First-principles data

ScSbSe₂Te in R3m, #160
functional: MACE-MPA-0+D3(BJ) (machine-learned potential)
formation energy: -0.83 eV atom⁻¹

WGe₂ in I4/mmm, #139, (100) slab, 5.0 Å film
functional: DFT-PBE
remark: doubtful: it includes the strain energy of another functional's geometry
surface energy σ: 1.64 J m-2

Co₂LaB₂ in I4/mmm, #139, (100) slab, 5.3 Å film
functional: DFT-PBEsol
surface energy σ: 2.48 J m-2

Cd₂CaSb₂ in P-3m1, #164, (10-11) slab, 7.1 Å film
functional: PBE+D3(BJ)
remark: doubtful: it includes the strain energy of another functional's geometry
surface energy σ: 0.75 J m-2

ZnBe₅O₆ in Cm, #8, neutral V_Be (site 5 of 5), 36-atom cell
functional: PBEsol+D3
net spin magnetisation per cell: 2 Bohr magnetons
largest atomic spin magnetic moment: 0.318 Bohr magnetons

ordered Ge₂.₅Si₀.₅C in P3m1, #156, (11-20) slab, 3.6 Å film
functional: DFT-PBE
remark: doubtful: it includes the strain energy of another functional's geometry
surface energy σ: 0.44 J m-2

HfZrSnSe5S, sheet
functional: PET-OMat-S (machine-learned potential)
ΔE_mix vs. isostructural 2D HfZrSnSe₆ and 2D HfZrSnS₆: -1.729 meV/atom

Cd₂La₃Ca₃ in R-3m, #166
functional: DFT-PBEsol
ρ: 5.058 g cm⁻³
⟨dNN⟩: 3.492 angstrom
lattice constant a: 6.984 angstrom
c lattice constant: 17.76 angstrom
average distance from Cd to its 12 nearest neighbors: 3.537 angstrom

In₆As₅Sb in Cm, #8, (010) slab, 6.5 Å film
functional: RPBE+D3
ionization energy: 4.61 eV

CuCo in P-6m2, #187
functional: DFT-PBE
magnetic moment: 0.83 Bohr magnetons per atom

K₃Cl₂Br in P-6m2, #187, neutral Brᵢ, 24-atom cell
functional: PBE0
calculated largest eigenvalue gap in the neighborhood of the Fermi level: 3.801 eV
calculated gap between the highest occupied and lowest unoccupied levels: 0.000 eV

Ni₃S₄ in I4₁/amd, #141, neutral Ni_S, 28-atom cell
functional: DFT (r2SCAN)
avg. 1NN radial relaxation around the defect (+ outward, − inward): 0.115 angstrom
largest displacement of a host atom: 0.319 angstrom

GaTe, neutral Te vacancy in a sheet, under +2.4% of biaxial strain in its plane, 36-atom cell
functional: DFT (LDA)
remark: doubtful
ionization energy: 5.03 eV

Sn₃MgO₄ in I4mm, #107, two-dimensional structure, 1 layer
functional: PBE0@PBE
remark: doubtful
ionization energy: 6.35 eV

WTi₂Si₆ in C2/m, #12, (100) slab, 8.1 Å film
functional: DFT-PBE
remark: doubtful: it includes the strain energy of another functional's geometry
surface energy σ: 1.73 J m-2

double perovskite MoZnBa₂O₆, (110) slab, 5.8 Å film
functional: DFT-PBE
surface energy σ: 0.65 J m-2

rhombohedral Sb in R-3m, #166
functional: WC
near-Fermi-level density of states (DOS, window half-width ≈ 0.4 eV): 0.181 states/eV per atom

WC-type NbN, (11-20) slab, 8.9 Å film
functional: DFT (r2SCAN)
remark: doubtful: it includes the strain energy of another functional's geometry
surface energy σ: 3.17 J m-2

Heusler MnCo2Sb in Fm-3m, (110) surface, 6.3 Å film
functional: MACE-MPA-0 (machine-learned potential)
surface energy σ: 1.10 J m-2

ScInO₃ in P3m1, #156, (11-20) slab, 8.4 Å film
functional: MACE-MPA-0+D3(BJ) (machine-learned potential)
surface energy σ: 1.54 J m-2

MoSSe, sheet
functional: DFT (r2SCAN)
electron band mass: 0.48 m_e

ScAlSb2 in R3m
functional: DFT-PBE
volume per atom: 33.2 Å³/atom

ordered Cs₀.₅Rb₀.₅MgBr₁.₅I₁.₅ in P-6m2, #187
functional: BLYP+D3
elastic Debye temperature θD: 156.9 K

Ag, (0001) film, about 7 Å thick
functional: DFT-PBE
near-Fermi-level density of states (DOS, window half-width ≈ 0.2 eV): 0.288 states/eV per atom